{"formula": "LiSr2CuN2", "sg": "P4_2/mnm, tetragonal", "xc": "r2SCAN", "electron effective mass m* [m0]": 0.54}
{"formula": "V2RhPt5", "sg": "Amm2, orthorhombic", "xc": "r2SCAN", "abs(m_spin) on V (SOC) [μ_B]": 1.02, "abs(m_spin) on Rh (SOC) [μ_B]": 0.32, "total spin magnetization with SOC [μB per formula unit]": 1.46}
{"formula": "Ni2IrPt3", "sg": "Cmmm, orthorhombic", "xc": "r2SCAN", "product of resistivity and electron mean free path along the least favourable axis [×10⁻¹⁶ Ω m²]": 8.09, "current spin polarisation P [%]": -13}
{"formula": "Ca2ZnCrN4", "sg": "Pmn2_1, orthorhombic", "xc": "r2SCAN", "energy spacing of the two uppermost valence bands [eV]": 0.00}
{"formula": "ZrTa2Mn3", "sg": "P4/mmm, tetragonal", "xc": "r2SCAN", "shear modulus of elasticity [GPa]": 95.6, "modulus of elasticity in tension [GPa]": 249, "Poisson's ratio ν": 0.30, "volumetric mass density [g/cm3]": 11.6, "bulk modulus [GPa]": 209, "universal anisotropy index A^U": 0.68}
{"formula": "FrLa(CO3)2", "sg": "C2/c, monoclinic", "xc": "r2SCAN shifted to the HSE06 gap", "589 nm refractive index for polarization 20° off the c-axis": 1.64, "real part of the refractive index for E ∥ b at 589 nm": 1.71, "refractive index at 589 nm for light polarized at 41° to a": 1.74}
{"formula": "Ca2YbRuO6", "sg": "P2_1/c, monoclinic", "xc": "r2SCAN shifted to the HSE06 gap", "calculated absorption onset relative to the band gap [eV]": 0.26, "photon energy at which the direct absorption coefficient reaches 10 μm⁻¹ [eV]": 3.48, "optical absorption coefficient for vertical transitions at a wavelength of 589 nm [per μm]": 0.00, "maximum theoretical PV efficiency for a 0.5-micrometer-thick absorber (direct absorption only) [%]": 7.7}
{"formula": "CaZn2GaSi", "sg": "I-4m2", "xc": "r2SCAN", "closest Zn–Zn contact distance [Å]": 2.43, "NN Zn–Ga separation [Å]": 2.55, "NN Zn–Si separation [Å]": 2.55, "NN Ca–Zn separation [Å]": 3.11}
{"formula": "manganoquadratite (AgMnAsS3)", "xc": "r2SCAN", "hole effective mass in the ab plane [m0]": 0.82, "hole eff. mass (c direction) [m0]": 7.3}
{"formula": "Zr6RhGe2", "sg": "P-62m", "xc": "r2SCAN", "hyperbolic bandwidth [eV]": 0.00, "mean imaginary part of the interband dielectric function from 800 to 2500 nm": 39}
{"formula": "TiNbAl2", "sg": "P4/mmm, tetragonal", "xc": "r2SCAN", "bulk modulus [GPa]": 138}
{"formula": "Tl2Ag2PtO6", "sg": "C2/m, monoclinic", "xc": "r2SCAN shifted to the HSE06 gap", "long-wavelength index of refraction": 2.42, "high-frequency dielectric constant": 5.84, "real refractive index (589 nm)": 2.66, "long-wavelength birefringence": 0.270, "optical birefringence at 589 nm": 0.366, "photon energy at which the direct absorption coefficient reaches 1 μm⁻¹ [eV]": 2.06}